Simulation summary

Sb$_2$SeTe$_2$ (#160), freestanding sheet, 1L by PBE+D4 (remark: doubtful) -> E$_{vac}$ − E$_{VBM}$ 5.44 eV
LiInO2 (I41/amd), (110) surface, 6.1 Å film by r2SCAN -> electron affinity 3.57 eV
(11-20) AlIn$_2$P$_3$ surface (#156), 6.2 Å thin film by PBE -> average distance from each atom to its closest neighbor 2.453 angstrom, separation of the film's two opposite outermost atomic planes 4.704 angstrom, shortest interatomic distance 2.335 angstrom
AlAs3GaIn4P3 (No. 8) by PBE -> E$_f$ -0.29 eV/atom
Cd$_4$MgSe$_3$Te$_2$ (#8), neutral vacant Te site (next to 4 Cd), 30-atom host supercell, chemical potentials taken from the elemental phases by LDA -> formation energy E$_f$ 2.30 eV
(001) AgCsCl$_2$ surface (#63), 8.7 Å thin film by PBE+D4 -> E$_{vac}$ − E$_{VBM}$ 5.46 eV
CdAu3P6 (C2) by PBEsol -> mean bond length at the Au site for 2-fold coordination 2.351 angstrom, mean bond length at the Cd site for 2-fold coordination 2.495 angstrom
Lu$_2$Si$_4$TaNbO$_{16}$ (#115), neutral vacant O site (site 2 of 4), 24-atom supercell by PBE -> average outward breathing displacement of the defect's nearest neighbours -0.248 angstrom, greatest distance moved by any host atom 0.258 angstrom
SnSi$_2$ (#156) by B3LYP -> computed maximum gap around the Fermi energy 1.120 eV, computed E$_{gap}$ (HOMO-LUMO) 1.120 eV
InCuF$_4$ (#12) by PBE+D4 (remark: doubtful: it includes the strain energy of another functional's geometry) -> E$_f$ -1.92 eV/atom
Cd3HgTe2S2 (Cm) by PBEsol -> ρ 6.054 g/cm^3, average distance from each atom to its closest neighbor 2.611 angstrom, unit-cell edge length a 16.12 angstrom, lattice constant b 4.381 angstrom, lattice constant c 7.519 angstrom, cell angle beta (conventional cell) 117.7 °
Ni3Sn (P63/mmc), (0001) surface, 10.6 Å film by LDA (VWN) (remark: doubtful) -> density of states N(E) averaged over approximately E$_F$ ± 0.2 eV 0.880 states/eV per atom
ZrHf$_2$Se$_6$ (#162), freestanding sheet, 1L by SevenNet-l3i5+D3(BJ) (machine-learned potential) -> cleavage energy 0.42 J/m^2
PdAuSn8 (C222), (010) surface, 5.8 Å film by optB88-vdW (remark: doubtful) -> density of states N(E) averaged over approximately E$_F$ ± 0.2 eV 0.196 states/eV per atom
Sn$_2$HfS$_5$Se (#156), P on the Se site, 1/4 substitution by LDA (remark: doubtful: the moment doesn't fit the electron count, so bands are partly filled on this k-mesh) -> net spin magnetic moment per cell 0.777 Bohr magnetons, highest spin magnetic moment among all atomic sites 0.269 Bohr magnetons
SnZrS$_3$Se (#156), Sb on the Se site, 1/4 substitution by MACE-MPA-0+D3(BJ) (machine-learned potential) -> energy of substitution 1.42 eV